Computed values

HSEsol predicts that the (10-10) facet of trigonal Ni2CoMo2Si4 (P-3m1, No. 164) (13.0 Å thick film) has a theoretical band gap of 0.00 eV. DFT-HSE06 gives Ge_As (8-fold site) in tetragonal InIr4La2As3 (P-4m2, No. 115) (1 out of 12) a density of states within about 0.4 eV of the Fermi energy of 0.365 states/eV per atom. SevenNet-l3i5 (machine-learned potential) gives rhombohedral Al2Ga4N3AsP2 (R3, No. 146) an enthalpy of formation of -0.34 eV atom⁻¹. evGW0@r2SCAN predicts that triclinic WMoCuYO8 (P1, No. 1) has a median of the optical transition energies of 6.623 eV. optB88-vdW predicts that monoclinic Pd5Se2 (C2/c, No. 15) (remark: doubtful: it includes the strain energy of another functional's geometry) has an enthalpy of formation of -0.07 eV atom⁻¹. HISS predicts that Al_Zn (next to 1 W, 5 Zn and 8 Zr) in tetragonal Zn3WZr4 (P4/mmm, No. 123) (1 out of 12) has a density of states within about 0.4 eV of the Fermi energy of 0.494 states/eV per atom. DFT-HSE06 gives the (001) surface of AlNbO4 (P2/c) (12.2 Å film) a specific surface energy of 1.44 J/m^2. DFT-r2SCAN predicts that Al substituting for Sn (12-fold site) in ZrTi6Sn4 (C2/m) (1 in 12) has a substitutional energy of 0.60 eV. DFT-PBEsol predicts that Ag_Cu in tetragonal Cu2SrB2O6 (I4/mcm, No. 140) (1 out of 8) (remark: not the ground state) has a theoretical largest E_g near the Fermi energy of 1.312 eV and a theoretical HOMO-LUMO gap of 0.175 eV. PBEsol+D3 gives orthorhombic Cd2MgSSe2 (Cmc21, No. 36) (remark: doubtful: it includes the strain energy of another functional's geometry) an enthalpy of formation of -0.83 eV atom⁻¹. DFT-r2SCAN gives the (11-20) facet of hexagonal GaAgV4C2 (P-6m2, No. 187) (5.8 Å thick film) an average nearest-neighbour interatomic distance of 2.118 Å, a distance between the top and bottom atomic planes of the slab of 4.542 Å and a shortest nearest-neighbor distance of 1.871 Å. PBEsol+SOC predicts that GdPd2Si3 (P6/mmm) has a theoretical band gap of 0.00 eV. TASK predicts that Al_Ge (next to 2 S and 4 Se) in a sheet of ordered Sn0.5Ge0.5S0.75Se1.25 (1 out of 4) (remark: doubtful) has an electron work function of 6.58 eV. DFT (LDA) gives a neutral Ga vacancy (site 2 of 3) in MgY4Ga3 (P4/mmm) (32-atom cell, from the pure elements) (remark: doubtful: it includes the strain energy of another functional's geometry) an energy of formation of 2.64 eV. r2SCAN+rVV10 predicts that cubic InPd4Sr (F-43m, No. 216) has a density of states within about 0.4 eV of the Fermi energy of 0.401 states/eV per atom. WC gives rhombohedral WLiNa2O3F3 (R3, No. 146) a theoretical band gap of 4.47 eV.